Calculated properties

InGaZnO4 (space group P2/m), complex formed by interstitial hydrogen and the indium vacancy (H(i)–V(In)), Ga and Zn ordered in rows, charge -1, spin 1/2, on the In site with 6 O at a mean 2.19 Å, about Cs symmetry, nucleus: Ga with 5 O at 1.87 to 2.20 Å, 4.63 Å from the atom with the most spin, mean of 2 alike by hybrid DFT (HSE06) (remark: the isotropic part lacks core polarization) => gallium-69 hyperfine parameter along the principal axis of weakest coupling -2.38 MHz, intermediate-magnitude principal value of the ⁶⁹Ga hyperfine tensor -3.16 MHz, ⁶⁹Ga A-tensor eigenvalue of largest magnitude -3.26 MHz